HSE06 on r2SCAN geometries run on non-crystalline InGaZnO4 formed by cooling at 270 kelvin per picosecond, Zn atom (bonded to 4 O at 1.91 to 2.00 Å), quenched structure 6, no defects (remark: such values missed their lab check; a learned potential made the glass) finished: ⁶⁷Zn quadrupolar coupling constant C_Q = -22.9 MHz
r2SCAN meta-GGA run on one added water molecule (whole or as two hydroxyls) in amorphous In-Ga-Zn oxide (In:Ga:Zn = 1:1:4), at a site beside a void where it rests at charge 0 as two hydroxyls, with O bonded to Zn at 2.06 Å, Zn at 2.07 Å, Zn at 2.14 Å, and O bonded to Ga at 2.02 Å, Zn at 2.03 Å, Zn at 2.24 Å, Fermi level at the conduction band minimum, against water vapour (remark: a learned potential made the glass; not checked against measurements, and a related check on crystals missed; without dispersion; one site in one model) finished: formation energy of the defect in the 0 charge state = -1.19 eV